First-principles data

With r²SCAN, we obtain for MnCoP in #62 a formation energy from the elements of -0.6 eV per atom. With r²SCAN, we obtain for YMo<sub>4</sub>N<sub>5</sub> in #51 a formation energy from the elements of -0.9 eV per atom. Calculations on ScGa5As in P21/c with r²SCAN yield a formation energy from the elements of -0.4 eV per atom. Calculations on RaNdAgTe3 in Cmcm with r2SCAN+rVV10 yield a formation energy from the elements of -1.5 eV per atom. With r²SCAN, we obtain for Mg<sub>3</sub>Mn<sub>2</sub>N<sub>4</sub> in #62 a formation energy from the elements of -0.8 eV per atom. Calculations on PbTaS2 in P63/mmc with r2SCAN+rVV10 yield a formation energy from the elements of -1.0 eV per atom. With r²SCAN, we obtain for Sc<sub>7</sub>Si<sub>3</sub> in #148 a formation energy from the elements of -0.6 eV per atom. Calculations on Mg<sub>2</sub>WSe<sub>5</sub> in #187 with r2SCAN+rVV10 yield a formation energy from the elements of -0.7 eV per atom. Calculations on GeSe in Cmcm with r2SCAN+rVV10 yield a formation energy from the elements of -0.2 eV per atom. Measurements on GeSe (Pnma) find a formation enthalpy of -50.3 kJ/mol, or -0.261 eV/atom (298.15 K, fluorine combustion calorimetry). Calculations on Li<sub>2</sub>MgFeO<sub>4</sub> in #13 with r2SCAN+U yield a formation energy from the elements of -2.1 eV per atom. Calculations on AlTiS<sub>3</sub> in #12 with r2SCAN+rVV10 yield a formation energy from the elements of -1.4 eV per atom. With r²SCAN, we obtain for Na<sub>2</sub>TcPb in #187 a formation energy from the elements of -0.1 eV per atom. With r2SCAN+rVV10, we obtain for CrMnAsF in #59 a formation energy from the elements of -1.2 eV per atom. With r2SCAN+U, we obtain for CoPdTiO<sub>6</sub> in #13 a formation energy from the elements of -1.5 eV per atom. With r²SCAN, we obtain for BaCoN in #63 a formation energy from the elements of -0.5 eV per atom. Calculations on Ba2Sr3O5 in Immm with r²SCAN yield a formation energy from the elements of -2.9 eV per atom. Calculations on GeSb2Se5 in P21/m (no spin) with r2SCAN+rVV10 yield a formation energy from the elements of -0.3 eV per atom. With r²SCAN, we obtain for ZrMnB<sub>4</sub> in #55 a formation energy from the elements of -0.7 eV per atom. With r2SCAN+U+rVV10, we obtain for manganese(II) bromide in #160 a formation energy from the elements of -1.2 eV per atom. In the lab, MnBr2 (hexagonal, P-3m1) shows a formation enthalpy of -384.9 kJ/mol (298 K). With r²SCAN, we obtain for ScTiPt<sub>2</sub> in #8 a formation energy from the elements of -1.2 eV per atom. With r²SCAN, we obtain for Ag<sub>3</sub>(PF<sub>6</sub>)Te in #148 a formation energy from the elements of -1.8 eV per atom. With r2SCAN+rVV10, we obtain for LiBa<sub>2</sub>BiO in #123 a formation energy from the elements of -1.7 eV per atom. With HSE, we obtain for Li<sub>5</sub>In<sub>2</sub>VS<sub>8</sub> in #111 a formation energy from the elements of -1.1 eV per atom. With r²SCAN, we obtain for Sr2OTe in P4/nmm a formation energy from the elements of -2.5 eV per atom.